DFT results

crystal & space group & case & method & remark & workfunction [eV] \\
\hline
Ni$_6$Pt$_2$Fe(001) slab & #12 & thickness t = 21.6 Å & AM05 & - & 4.6 \\
Sn$_2$Ir$_3$Ti$_2$(11$\bar{2}$0) slab & #160 & thickness t = 6.6 Å & optB88-vdW & - & 4.5 \\
Zn$_2$RuHf$_3$ & - & slab model of the (110) surface, about 9 Å thick, with osmium in place of the outermost ruthenium & DFT (PBEsol) & - & 4.3 \\
InRh$_3$Mg$_2$(100) slab & #65 & thickness t = 11.0 Å & hybrid DFT (HSE06) & - & 4.3 \\
NbZr$_2$CN$_2$(001) slab & #139 & thickness t = 13.7 Å & hybrid DFT (HSE06) & - & 2.2 \\
Ti5Ta & P-62m & (10-10) surface, 17.4 Å film & hybrid DFT (HSE06) & - & 3.2 \\
Al$_4$CuCo$_2$(110) slab & #139 & thickness t = 9.8 Å & DFT (r2SCAN) & - & 4.4 \\
ordered In$_{0.5}$Ga$_{0.5}$As$_{0.5}$Sb$_{0.5}$(110) slab & #99 & thickness t = 16.1 Å & DFT (PBEsol) & doubtful & 4.3 \\
VTi$_3$CN$_3$(11$\bar{2}$0) slab & #160 & thickness t = 5.9 Å & DFT (r2SCAN) & - & 3.5 \\
IrHf$_2$Si$_2$(100) slab & #71 & thickness t = 3.8 Å & hybrid DFT (HSE06) & - & 4.3 \\
Pd2NiTe2 & Ibam & (010) surface, 11.3 Å film & r²SCAN+rVV10 & - & 4.6 \\
Al$_3$AgTa$_2$(10$\bar{1}$0) slab & #194 & thickness t = 4.5 Å & DFT (PBEsol) & - & 4.5 \\
TaWMo2 & - & (010) film, about 9 Å thick (on the ordered crystal's own axes), with Ru for the outermost Mo & DFT (LDA) & - & 4.8 \\
MnCrVTi(110) slab & #99 & thickness t = 4.1 Å & HSE12s & - & 4.2 \\
Cu$_2$IrMg$_4$ & - & slab model of the (0001) surface, roughly 14 angstroms thick, using the ordered phase's crystallographic axes, outermost magnesium atoms replaced by cadmium & hybrid DFT (HSE06) & - & 3.9 \\
Hf2ZnSi & P21/m & (100) surface, 9.9 Å film & DFT (PBEsol) & - & 4.4 \\
Ag$_2$RuSc$_3$ & - & slab model of the (110) surface, roughly 9 angstroms thick, using the ordered phase's crystallographic axes, outermost silver atoms replaced by copper & hybrid DFT (HSE06) & - & 3.5 \\
Ga$_2$Ni$_2$Sr(100) slab & #139 & thickness t = 12.4 Å & DFT (PBEsol) & - & 3.7 \\
CuRh$_5$(110) slab & #12 & thickness t = 10.2 Å & DFT (PBEsol) & - & 4.8 \\
AlNiLaMg & - & slab model of the (110) surface, roughly 8 angstroms thick, using the ordered phase's crystallographic axes, outermost aluminum atoms replaced by thallium & DFT (r2SCAN) & - & 4.0 \\
PtTa(110) slab & #123 & thickness t = 5.9 Å & DFT (r2SCAN) & - & 4.5 \\
Co$_2$NbMg(110) slab & #225 & thickness t = 10.6 Å & DFT (LDA) & - & 4.6 \\
Al$_3$Cr & - & slab model of the (0001) surface, about 9 Å thick, with gallium in place of the outermost aluminum & MS0 & doubtful & 4.3 \\
Cu$_3$Zr$_4$(101) slab & #139 & thickness t = 12.7 Å & DFT (PBEsol) & - & 3.4 \\